Calculated properties

The (100) surface of Rh2Si (space group Pnma) (outer planes as cut: Si/Si/Rh/Rh at depths of 0.0/0.3/0.7/1.4 Å, axes: 5.5 × 3.9 × 7.4 Å) was studied in optB88-vdW//rev-vdW-DF2 (remark: not checked against measurements), where its work function equals 4.9 eV.

Within PBEsol, the Cu(111) surface at 1/4 monolayer oxygen coverage (remark: the added element's arrangement is assumed) is found to have a work function of 5.8 eV.

Within RPBE, the (100) facet of Rh is found to have a work function of 4.9 eV.

Within r²SCAN+rVV10 on rescaled PBEsol geometries, a (354) slab of Ir (iridium) (space group Fm-3m) (unreconstructed (111) vicinal) (remark: not checked against measurements) is found to have a work function of 5.4 eV. In experiments on Ir (fcc, Fm-3m), the work function is 5.27 eV (298 K).

The crystal surface cut parallel to the (5 -1 1) plane of NiAl (nickel monoaluminide) (space group Pm-3m) (unreconstructed, vicinal to Al-ended (100), lowest-energy edge termination in PBEsol at midway chemical potentials, whose least coordinated atom is Al with 7 neighbours, with 1 fewer Al atom per period than the crystal and its terraces would have) was studied in RPBE on rescaled PBEsol geometries (remark: not checked against measurements), where its work function equals 4.0 eV.

Mo(110) with a top layer of composition Mo0.75Ru0.25 was studied in RPBE (remark: the added element's arrangement is assumed), where its work function equals 4.4 eV.

The (9 -1 1) surface of TiN (space group Fm-3m) (unreconstructed, vicinal to (100), lowest-energy edge termination in PBEsol at midway chemical potentials, whose least coordinated atom is N with 3 neighbours, with 0.5 more N atoms per period than the crystal and its terraces would have) was studied in r²SCAN+rVV10 on rescaled PBEsol geometries (remark: not checked against measurements), where its work function equals 3.5 eV.

Within PBEsol, Ru(0001) with Zn in a quarter of its top layer (remark: the added element's arrangement is assumed) is found to have a work function of 5.0 eV.

A (211) slab of MoSi2 (moly disilicide) (space group I4/mmm) (outer planes as cut: Si/Mo/Si/Si at depths of 0.0/0.5/0.9/1.4 Å, axes: 3.2 × 3.2 × 7.9 Å) was studied in rev-vdW-DF2 (remark: not checked against measurements), where its work function equals 4.7 eV. Experiment gives MoSi2 (I4/mmm) a work function of 4.73 eV.

The (335) surface of NiSi2 (fluorite structure, unreconstructed, terrace ending in a whole Si-Ni-Si layer, vicinal to (111), second lowest-energy edge termination in PBEsol at midway chemical potentials, whose least coordinated atom is Si with 5 neighbours, with 1 more Si atom per period than the crystal and its terraces would have) was studied in LDA on rescaled PBEsol geometries (remark: not checked against measurements), where its work function equals 4.8 eV.

Within r²SCAN+rVV10 on rescaled PBEsol geometries, the (3 3 -1) surface of RuAl (space group Pm-3m) (unreconstructed, vicinal to (110), second lowest-energy edge termination in PBEsol at midway chemical potentials, whose least coordinated atom is Ru with 7 neighbours, with 0.5 fewer Al atoms per period than the crystal and its terraces would have) (remark: not checked against measurements; run without spin, though a magnetic state lies lower) is found to have a work function of 4.8 eV.